Task: estimate the rMS-RPBEl result for BaSrInGaAl2 (Imm2) (remark: doubtful: it includes the strain energy of another functional's geometry).
Answer: energy of mixing from BaSrGa2Al2 and BaSrIn2Al2 in the P4mm structure 6.731 meV/atom